First-principles data

According to LDA on r2SCAN+rVV10 geometries, a ferroelectric Pca2_1 ZrO₂(111) film sandwiched between Ru(0001) electrodes under short-circuit conditions (6 cation planes thick, hcp Ru strained to fit the film, abrupt single-domain model, polarization counted from cubic fluorite, with 1/2 O added and 1/2 H added for each outermost cation at its top interface, polarized away from the top interface) (remark: not checked against measurements; includes any change in the interface's reconstruction) has an energy change from the stoichiometric interface (relative to O2 and H2 at 0 K, uncorrected) of -3.16 eV per OH added.

At the PBEsol on r2SCAN+rVV10 geometries level, a ferroelectric Pca2_1 ZrO₂(001) film sandwiched between Mo(110) electrodes under short-circuit conditions (8 cation planes thick, bcc Mo strained to fit the film, abrupt single-domain model, polarization counted from cubic fluorite, with 1/2 O added and 1/2 H added for each outermost cation at its top interface, polarized toward the top interface) (remark: not checked against measurements; includes any change in the interface's reconstruction) shows an energy change from the stoichiometric interface (relative to O2 and H2 at 0 K, uncorrected) of -4.58 eV per OH added.